DFT results

B_Si at the (101) twin boundary in C54 TiSi2, most stable site, one solute atom per 0.80 nm², with a the shortest axis and c the longest by DFT-r2SCAN -> shortest B-Si distance from the solute 2.32 angstrom, shortest B-Ti distance from the solute 2.41 angstrom, B solute charge from Bader analysis -0.98 e, Voronoi atomic volume of segregated B 12.4 Å3
interstitial B segregated to the tetragonal WSi2(110)/TiN(111) interface with Ti termination of the TiN, most stable site, one solute atom per 0.71 nm², matched at 4:9 surface cells, rotated by 0.2°, TiN strained by 1.2% and 0.4% by DFT-r2SCAN (remark: an idealized interface, with no sites tried inside the TiN) -> shortest B-Si distance from the solute 1.89 angstrom, shortest B-Ti distance from the solute 2.13 angstrom, shortest B-W distance from the solute 2.45 angstrom, B solute charge from Bader analysis -2.31 e, μ_Hirshfeld(B solute) 0.00 Bohr magnetons, Voronoi atomic volume of segregated B 9.7 Å3
B substituting for Si at the coincidence interface of C54 TiSi2(001) with Ta-terminated WC-type TaN(0001), most stable site, one solute atom per 1.38 nm², matched at 7:19 surface cells, rotated by 4.2°, TaN strained by -1.2% and -1.8%, with a the shortest axis and c the longest by DFT-r2SCAN (remark: an idealized interface, with no sites tried inside the TaN; the host has moments that may be an artifact) -> shortest B-Si distance from the solute 2.14 angstrom, shortest B-Ti distance from the solute 2.32 angstrom, shortest B-Ta distance from the solute 2.46 angstrom, B solute charge from Bader analysis -1.50 e, Voronoi atomic volume of segregated B 11.6 Å3
interstitial B at the coincidence interface of C54 TiSi2(001) with Si-terminated 3C-SiC(111), most stable site, one solute atom per 0.59 nm², matched at 3:7 surface cells, rotated by 10.7°, SiC strained by 1.6% and 1%, with a the shortest axis and c the longest by DFT-r2SCAN (remark: an idealized interface, with no sites tried inside the SiC) -> shortest B-Si distance from the solute 1.93 angstrom, shortest B-Ti distance from the solute 2.44 angstrom, B solute charge from Bader analysis -2.47 e, Voronoi atomic volume of segregated B 10.0 Å3
B replacing Si at the Σ5 (310) symmetric tilt boundary about [001] in fluorite-structured NiSi2, most stable site, one solute atom per 0.92 nm² by DFT-r2SCAN -> shortest B-Si distance from the solute 2.11 angstrom, shortest B-Ni distance from the solute 2.14 angstrom, B solute charge from Bader analysis -1.25 e, Voronoi atomic volume of segregated B 12.9 Å3